First-principles data

zinc blende InSb, Gd at the In position (Gd_{In}) by r2SCAN+rVV10 -> QTAIM charge of the Gd atom with the defect in the 0 charge state 1.59 e
cubic AlSb in F-43m, #216, Gd at the Al position (Gd_{Al}) by r2SCAN+rVV10 (remark: this charge state isn't settled) -> QTAIM charge of the Gd atom with the defect in the 0 charge state 1.55 e, QTAIM charge of the Gd atom with the defect in the -1 charge state 1.36 e